| formula | space group | theory | result |
|---|---|---|---|
| Cu2ZnSiSeS3 | Cm | r²SCAN | electron mass (along b) 0.21 m_e; electron mass (at 2° from a) 0.22 m_e; electron mass (at 2° from the normal to the ab plane) 0.28 m_e |
| NaAuS | Ccce | r²SCAN | electron mass (along a) 0.48 m_e; electron mass (along b) 0.76 m_e; electron mass (along c) 0.79 m_e |
| Rb3MnCl7 | P4/mbm | r2SCAN+U+rVV10 | electron mass (in the ab plane) 43 m_e; electron mass (along c) 1.1 m_e |
| LiBaGaAs2 | C2/m | r²SCAN | electron mass (along b) 0.12 m_e; electron mass (at 4° from the normal to the bc plane) 1.3 m_e; electron mass (at 4° from c) 2.6 m_e |